Computed values

Q: What does r2SCAN+D3(BJ) give for Bi3InS6 (space group R-3m) (R-3m order with 0% unlike pairs)?
A: The formation enthalpy is -0.54 eV/atom.

Q: What does GGA-PBEsol give for Sn6N6TeS2 (space group P-31m)?
A: The formation enthalpy is 0.21 eV/atom.

Q: What does r2SCAN+SOC give for Nb2MoIrO8 (space group Imm2)?
A: The net magnetic moment μ is 0.08 μB per atom.

Q: What does HSE give for Pd7Pb (space group Fm-3m) (at 4 GPa)?
A: The DOS within ~0.2 eV of EF is 0.761 states/eV per atom.

Q: What does GAM give for Nb2WMo6 (space group C2/m)?
A: The DOS within ~0.2 eV of EF is 0.492 states/eV per atom.

Q: What does r2SCAN+D3(BJ) give for GaAl6NSb6 (space group Cm)?
A: The calculated VBM–CBM gap is 0.00 eV.

Task: estimate the HSE06+D3 result for SiF4 (space group C2/c) (+2% biaxial strain in the (001) plane) (remark: doubtful).
Answer: hole effective mass mh* harmonically averaged over directions 7.553 m₀

Q: What does GGA-PBEsol give for Zr3Se (space group Cmcm) (+3% uniaxial strain along [010])?
A: The atomic volume is 20.3 Å^3/atom.

Task: estimate the GGA-PBEsol result for CoAg2Sn4 (space group C2/m).
Answer: Debye temperature from elastic constants 260.2 K

Task: estimate the GGA-PBEsol result for Cd6TeS5 (space group P31m) (remark: without LO-TO splitting).
Answer: maximum zone-center phonon frequency (no LO-TO splitting) 291 cm⁻¹

Q: What does GGA-PBEsol give for ordered In0.75Al0.25P (space group R-3m) (at 6 GPa) (remark: doubtful: the k-mesh, or the interpolation on it, may be too coarse)?
A: The DOS within ~0.2 eV of EF is 0.427 states/eV per atom.

Task: estimate the r²SCAN result for CsLiHgTe2 (space group I-4m2).
Answer: lowest Γ-point phonon frequency excluding acoustic modes (imaginary reported as negative) 40.65 cm⁻¹

Q: What does MACE-MPA-0 (machine-learned potential) give for PbO2 (space group I41/amd) (+3% biaxial strain in the (100) plane)?
A: The strain energy is 12.77 meV/atom and the average of the two in-plane principal stresses (tension taken as positive) is 3.716 GPa.

Q: What does r2SCAN+rVV10 give for VCo6Ge6 (space group P6/mmm)?
A: The DOS within ~0.4 eV of EF is 0.664 states/eV per atom, the spin polarization around the Fermi energy is -41.96 % and the largest local magnetic moment (spin contribution) is 2.167 Bohr magnetons.

Q: What does r2SCAN+D3(BJ) give for SrPtCl6 (space group R-3m) (remark: doubtful)?
A: The hole effective mass mh* harmonically averaged over directions is 3.031 m₀.

Q: What does HSE give for ordered Mg0.25Cd0.75Te (space group Pmm2)?
A: The atomic volume is 34.9 Å^3/atom.